Calculations on calcium magnesium antimonide (CaMg2Sb2) (P-3m1, trigonal) (+1% strain applied along the [11-20] axis) with SG4 yield a calculated energy gap of 0.49 eV.